NaMgSb (space group P4/nmm) by PBEsol, Reuss's bound at 300 K -> Reuss-averaged bulk modulus at room temperature (PBEsol) 26 GPa
ZnGa$_3$As$_4$ (space group P-43m, No. 215) by PBEsol, Reuss's bound at 300 K -> Reuss-averaged bulk modulus at room temperature (PBEsol) 65.5 GPa
Ca$_2$Pd$_2$Pt$_2$As$_3$ (space group I-4m2, No. 119) by PBEsol, Reuss's bound at 300 K -> Reuss-averaged bulk modulus at room temperature (PBEsol) 107 GPa
AcPt (space group Pnma) by PBEsol, Reuss's bound at 300 K -> Reuss-averaged bulk modulus at room temperature (PBEsol) 82 GPa
Mg$_2$Zn$_2$Mo$_5$N$_9$ (space group P-6m2, No. 187) by PBEsol, Reuss's bound at 300 K -> Reuss-averaged bulk modulus at room temperature (PBEsol) 261.9 GPa
ScSiB (space group I4$_1$md, No. 109) by PBEsol, Reuss's bound at 300 K -> Reuss-averaged bulk modulus at room temperature (PBEsol) 147 GPa
MgZnMo3N5 (space group P3m1) by PBEsol, Reuss's bound at 300 K -> Reuss-averaged bulk modulus at room temperature (PBEsol) 267.9 GPa
DyTl$_2$In (space group P4/mmm, No. 123) by PBEsol, Reuss's bound at 300 K -> Reuss-averaged bulk modulus at room temperature (PBEsol) 55.3 GPa
YRuSi3 (space group I4mm) by PBEsol, Reuss's bound at 300 K -> Reuss-averaged bulk modulus at room temperature (PBEsol) 127.2 GPa
TiP-type zirconium monoarsenide (space group P6$_3$/mmc, No. 194) by PBEsol, Reuss's bound at 300 K -> Reuss-averaged bulk modulus at room temperature (PBEsol) 125 GPa
monoclinic aluminum niobate by PBEsol, Reuss's bound at 300 K -> Reuss-averaged bulk modulus at room temperature (PBEsol) 180 GPa
TaPtSi (space group Pnma, No. 62) by PBEsol, Reuss's bound at 300 K -> Reuss-averaged bulk modulus at room temperature (PBEsol) 233.6 GPa
B2 TmCd by PBEsol, Reuss's bound at 300 K -> Reuss-averaged bulk modulus at room temperature (PBEsol) 66 GPa
Y$_2$Au$_2$Sn (space group P4$_2$/mnm, No. 136) by PBEsol, Reuss's bound at 300 K -> Reuss-averaged bulk modulus at room temperature (PBEsol) 84.1 GPa
SmNbO4 (space group C2/c) by PBEsol, Reuss's bound at 300 K -> Reuss-averaged bulk modulus at room temperature (PBEsol) 133.9 GPa
PrRuC$_2$ (space group Amm2, No. 38) by PBEsol, Reuss's bound at 300 K -> Reuss-averaged bulk modulus at room temperature (PBEsol) 145 GPa
Y$_4$MgRh$_6$Ge$_6$ (space group Im-3m, No. 229) by PBEsol, Reuss's bound at 300 K -> Reuss-averaged bulk modulus at room temperature (PBEsol) 118.2 GPa
Ba$_2$Au$_3$Ge$_5$ (space group Ibam, No. 72) by PBEsol, Reuss's bound at 300 K -> Reuss-averaged bulk modulus at room temperature (PBEsol) 68.4 GPa
Ti2WAl (space group Fm-3m) by PBEsol, Reuss's bound at 300 K -> Reuss-averaged bulk modulus at room temperature (PBEsol) 164 GPa
LaYRu$_4$B$_4$ (space group F222, No. 22) by PBEsol, Reuss's bound at 300 K -> Reuss-averaged bulk modulus at room temperature (PBEsol) 181.2 GPa
LaNiGe (space group P2$_1$3, No. 198) by PBEsol, Reuss's bound at 300 K -> Reuss-averaged bulk modulus at room temperature (PBEsol) 91.3 GPa
ErAlWO$_6$ (space group P312, No. 149) by PBEsol, Reuss's bound at 300 K -> Reuss-averaged bulk modulus at room temperature (PBEsol) 162 GPa
Y$_4$PtGa$_{12}$ (space group Im-3m, No. 229) by PBEsol, Reuss's bound at 300 K -> Reuss-averaged bulk modulus at room temperature (PBEsol) 84.9 GPa
NaCl-type terbium monoselenide by PBEsol, Reuss's bound at 300 K -> Reuss-averaged bulk modulus at room temperature (PBEsol) 85.7 GPa
Dy2CuP2 (space group P63/mmc) by PBEsol, Reuss's bound at 300 K -> Reuss-averaged bulk modulus at room temperature (PBEsol) 106 GPa
Mg2Pd5ZnB2 (space group P4/mbm) by PBEsol, Reuss's bound at 300 K -> Reuss-averaged bulk modulus at room temperature (PBEsol) 146.4 GPa
Zr$_7$Sn (space group P-6m2, No. 187) by PBEsol, Reuss's bound at 300 K -> Reuss-averaged bulk modulus at room temperature (PBEsol) 100.1 GPa